Task: estimate the r²SCAN+rVV10 result for SrCa2ZnSe4 (Cmcm).
Answer: hole effective mass along [001] 0.34 m0, hole effective mass along b 1.2 m0 and m*_h,a 1.7 m0

Q: What does DFT (r2SCAN) give for monoclinic UPb2CaO6 (P21/c, #14)?
A: The m* of holes at 8° from the c-axis is 1.0 m0, the valence-band hole effective mass at an angle of 8° to the reciprocal axis a* is 1.2 m0 and the hole effective mass along b is 1.6 m0.

Task: estimate the r²SCAN+rVV10 result for triclinic (NH4)2Zn(H2P2O7)2·2H2O (P-1, #2).
Answer: hole effective mass m_h* at 10° from [010] 8.5 m0 and m* of holes at 21° from the c-axis 20 m0

Task: estimate the DFT (r2SCAN) result for orthorhombic PbH2F4 (Fddd, #70).
Answer: hole effective mass along [001] 1.4 m0, m*_h,a 3.5 m0 and hole effective mass along b 5.8 m0

Q: What does r²SCAN+rVV10 give for monoclinic NbK2I4Br2 (C2/m, #12)?
A: The hole effective mass along b is 4.6 m0 and the effective mass of holes at 2° to the ab-plane normal is 4.7 m0.

Q: What does DFT (r2SCAN) give for orthorhombic PtRb2CsO4 (Immm, #71)?
A: The hole effective mass along b is 8.8 m0.

Q: What does DFT (r2SCAN) give for orthorhombic MnBa2S3F2 (Pnma, #62)?
A: The m*_h,a is 3.5 m0 and the hole effective mass along [001] is 4.0 m0.

Task: estimate the r²SCAN+rVV10 result for C18H24CuN6O6 (P-1).
Answer: m_h* at 19° from [01−1] 12 m0 and m* of holes at 15° from the c-axis 34 m0

Q: What does DFT (r2SCAN) give for orthorhombic InBiBa4O8 (Cmmm, #65)?
A: The m*_h,a is 1.7 m0, the hole effective mass along [001] is 1.7 m0 and the hole effective mass along b is 8.1 m0.

Task: estimate the r²SCAN+U result for monoclinic NiZnSi2O6 (C2/c, #15).
Answer: m* of holes at 2° from the c-axis 2.9 m0, hole effective mass along b 9.3 m0 and valence-band hole effective mass at an angle of 2° to the reciprocal axis a* 38 m0

Task: estimate the DFT (r2SCAN) result for tetragonal BiTlRb2O4 (I-4, #82).
Answer: hole eff. mass (ab plane) 1.6 m0 and hole effective mass along [001] 0.74 m0

Q: What does r²SCAN+rVV10 give for tetragonal ZnSrBr4 (I41/a, #88)?
A: The hole eff. mass (ab plane) is 1.9 m0 and the hole effective mass along [001] is 17 m0.

Task: estimate the r²SCAN+rVV10 result for triclinic GaPH2S4 (P1, #1).
Answer: m_h* at 24° from [111] 1.5 m0, m_h* at 12° from [1−10] 3.6 m0 and m_h* at 10° from [11−1] 6.5 m0

Task: estimate the r²SCAN+U result for monoclinic PdFe2O5 (C2/c, #15).
Answer: m* of holes at 13° from the c-axis 2.6 m0, hole effective mass along b 3.3 m0 and valence-band hole effective mass at an angle of 13° to the reciprocal axis a* 4.8 m0

Q: What does DFT (r2SCAN) give for orthorhombic BaSi2O5?
A: The hole effective mass along [001] is 5.9 m0, the hole effective mass along b is 9.0 m0 and the m*_h,a is 9.4 m0.

Task: estimate the DFT (r2SCAN) result for orthorhombic BaTeO3 (Pnma, #62).
Answer: m*_h,a 1.1 m0, hole effective mass along [001] 1.3 m0 and hole effective mass along b 3.1 m0